DFT-HSE06 predicts that the (101̄0) Pt₇Rh₂ surface (space group P3̄1m) (16.5 Å thick film) has a DOS near EF (about ±0.2 eV) of 1.220 states/eV per atom.

HISS gives Pd3Nb6S16Br2 (space group P1) (far pair) (remark: doubtful: it includes the strain energy of another functional's geometry) a pair interaction energy E_int (negative values indicate attraction) of -0.088 eV.